First-principles data

Task: estimate the DFT-r2SCAN result for Sc$_{2}$V$_{11}$Ni$_{3}$ [P4/mmm, no. 123].
Answer: net magnetic moment μ 0.0 μB/atom

Q: What does DFT-r2SCAN give for Cs$_{4}$SeCl$_{2}$ [Cmmm, no. 65]?
A: The ε$_{∞}$ (r2SCAN) is 2.83.

Task: estimate the DFT-r2SCAN result for Lu$_{3}$InO$_{6}$ [Ia-3, no. 206].
Answer: volumetric mass density 8.90 g/cm3, decomposition energy ΔE$_{d}$ (compound minus competing phases) 19 meV per atom and cohesive energy 6.58 eV per atom

Q: What does phonons at Γ and the response to a field (r²SCAN+rVV10) give for Te$_{8}$S [C2, no. 5] (temperature: 900, bands: hse06, carriers: electrons, doping: 19)?
A: The static dielectric constant ε$_{s}$ (AMSET input) is 32.6 and the effective PO phonon energy ħω_PO is 13 meV.

Task: estimate the DFT-HSE06 result for CsCuGeSe$_{3}$ [P42$_{1}$2, no. 90].
Answer: calculated E$_{gap}$ 2.2 eV

Q: What does r²SCAN with the gap of HSE06, with independent particles give for AlSi$_{4}$C$_{4}$N [P3m1, no. 156]?
A: The maximum principal long-wavelength index of refraction is 2.41 and the oscillator energy in the single-oscillator model of refractive index dispersion is 8.5 eV.

Q: What does DFT-r2SCAN give for LiZn$_{2}$InTe$_{4}$ [Cmcm, no. 63]?
A: The average volume per atom is 32 Å³ per atom.

Q: What does DFT-HSE06 give for Sb$_{8}$Se$_{3}$S$_{9}$ [P-1, no. 2]?
A: The calculated E$_{gap}$ is 1.7 eV.

Task: estimate the r²SCAN+rVV10 result for BiSb3Te6 [P21/m].
Answer: average volume per atom 34 Å³ per atom

Task: estimate the DFT-r2SCAN result for Li$_{2}$BC$_{9}$ [Amm2, no. 38].
Answer: average volume per atom 9 Å³ per atom

Task: estimate the DFT-r2SCAN result for Mg$_{2}$TiGeO$_{6}$ [R3, no. 146].
Answer: formation energy -2.8 eV per atom

Task: estimate the DFT-r2SCAN result for SnGeTeSe [R3m, no. 160].
Answer: average volume per atom 30 Å³ per atom

Task: estimate the DFT-r2SCAN result for Pb$_{3}$Ga$_{4}$Al$_{6}$GeO$_{20}$ [C2/m, no. 12].
Answer: average volume per atom 12 Å³ per atom

Task: estimate the DFT-HSE06 result for GaAlO$_{3}$ [P6$_{3}$/mmc, no. 194].
Answer: average volume per atom 9 Å³ per atom

Task: estimate the DFT-r2SCAN result for Y2GaPb5 [P4/mmm].
Answer: average volume per atom 27 Å³ per atom

Task: estimate the DFT (LDA) result for elemental silicon-I.
Answer: R(58.4 nm) from TDDFT 5.2 %, R(30.4 nm) from TDDFT 0.17 %, inverse absorption coefficient α⁻¹ at 58.4 nm from time-dependent density functional theory 106.5 nm and inverse absorption coefficient α⁻¹ at 30.4 nm from time-dependent density functional theory 228.6 nm